When ZrV2O4 [P4122] is calculated with r2SCAN+U, the G is 68 GPa and the Young's modulus E is 176 GPa. We ran r2SCAN meta-GGA on Ti3Mn4Al [Im-3m] and found that its G is 59 GPa and its Young's modulus E is 146 GPa.